First-principles data

V2O3 (Ibca, no. 73)
functional: r2SCAN+U
density: 4.78 g/cm3
experiment: V2O3 (corundum, R-3c): density 4.87 g/cm³ (given as specific gravity)

FeAgRbF6 (Imma, no. 74), couplings: orders-hse06, transition: Néel, kelvin: 300
functional: UppASD on a fit to orders in HSE06
f_max of the magnon dispersion at 300 K: 183 THz
AFM transition temperature T_N (as used in spin dynamics): 901 K